{"compound": "AlN (aluminum nitride)", "system": "V_N–Be_Al center, charge -1, spin 1/2, about Cs symmetry, nucleus: N with 4 Al at 1.88 to 1.90 Å, 1.9 Å from the atom with the most spin", "method": "PBEsol on HSE06 geometries", "¹⁴N isotropic hyperfine coupling constant [MHz]": 17.3, "¹⁴N dipolar HFCC A_dip (A∥ = A_iso + 2A_dip) [MHz]": 1.40, "CQ(¹⁴N) [MHz]": 0.14, "net unpaired spin inside the atomic Voronoi polyhedron [electrons]": 0.034}
{"compound": "BN", "space_group": "F-43m", "system": "C on B's site next to a vacancy of N, charge +1, spin 1/2, about C3v symmetry, nucleus: N with 1 C at 1.47 Å and 3 B at 1.58 to 1.59 Å, 1.47 Å from the atom with the most spin, mean of 3 alike", "method": "HSE06 hybrid DFT", "¹⁴N isotropic hyperfine coupling constant [MHz]": 1.28, "¹⁴N dipolar HFCC A_dip (A∥ = A_iso + 2A_dip) [MHz]": 1.94, "CQ(¹⁴N) [MHz]": 2.35, "asymmetry parameter of the electric-field-gradient (EFG) tensor": 0.14, "net unpaired spin inside the atomic Voronoi polyhedron [electrons]": 0.021, "integrated p spin density inside the atomic PAW sphere [electrons]": 0.008}
{"compound": "beta-silicon nitride", "system": "point defect Ir_Si, charge -2, spin 1/2, about C1 symmetry, nucleus: N with 2 Si at 1.64 Å and 1 Ir at 2.14 Å, 2.14 Å from the atom with the most spin", "method": "PBEsol on HSE06 geometries", "remark": "the ground state is unsure", "¹⁴N isotropic hyperfine coupling constant [MHz]": 29.4, "¹⁴N dipolar HFCC A_dip (A∥ = A_iso + 2A_dip) [MHz]": 5.64, "CQ(¹⁴N) [MHz]": -1.52, "net unpaired spin inside the atomic Voronoi polyhedron [electrons]": 0.120}
{"compound": "GaN (gallium(III) nitride)", "system": "Ca_Ga–Be_Ga center, charge -1, spin 1/2, about C1 symmetry, nucleus: N with 1 Be at 1.79 Å and 3 Ga at 1.94 to 1.95 Å, 2.65 Å from the atom with the most spin", "method": "PBEsol on HSE06 geometries", "¹⁴N isotropic hyperfine coupling constant [MHz]": 13.6, "¹⁴N dipolar HFCC A_dip (A∥ = A_iso + 2A_dip) [MHz]": 6.25, "CQ(¹⁴N) [MHz]": -0.71, "net unpaired spin inside the atomic Voronoi polyhedron [electrons]": 0.124}
{"compound": "sinoite (disilicon dinitride oxide)", "system": "O_N–N_O center, charge -1, spin 1/2, about C1 symmetry, nucleus: N with 3 Si at 1.73 to 1.74 Å, 2.69 Å from the atom with the most spin", "method": "r2SCAN on HSE06 geometries", "remark": "this charge is never the stable one; in a test radical the isotropic part was over 25% off the all-electron value", "¹⁴N isotropic hyperfine coupling constant [MHz]": 10.2, "¹⁴N dipolar HFCC A_dip (A∥ = A_iso + 2A_dip) [MHz]": 2.62}
{"compound": "alpha-quartz silicon dioxide", "space_group": "P3_221, #154", "system": "Li_i–N_O center, charge +1, spin 1/2, about C1 symmetry, nucleus: N with 2 Si at 1.72 to 1.73 Å and 1 Li at 2.00 Å, part of the defect and with the most spin", "method": "r2SCAN on HSE06 geometries", "remark": "in a test radical the isotropic part was over 25% off the all-electron value", "¹⁴N isotropic hyperfine coupling constant [MHz]": 49.6, "¹⁴N dipolar HFCC A_dip (A∥ = A_iso + 2A_dip) [MHz]": 39.5}